First-principles data

Ba3MgNb2O9 (P-3m1) by revPBE+D3 → formation energy -2.92 eV per atom